| crystal | functional | remark | result |
|---|---|---|---|
| Sn13Ge48Te23Se16 glass | r²SCAN+rVV10 | a learned potential made the glass; this method failed its lab check; its conductivities tend to be low | Allen–Feldman thermal conductivity κ_AF at 300 K 0.196 W m⁻¹ K⁻¹; thermal diffusivity κ/(ρc) at 300 K 0.139 mm²/s |
| 41.7TiO2·39.3SiO2·19Nb2O5 glass | r²SCAN+rVV10 | a learned potential made the glass | high-frequency dielectric constant ε_∞ 3.73; static dielectric constant κ 13.4 |